Calculated properties

compound & symmetry & system & method & average strain perpendicular to the loading direction [%] \\
\hline
CoIn3 & P42/mnm & +2.25% uniaxial strain along [110] & r²SCAN & -0.626 \\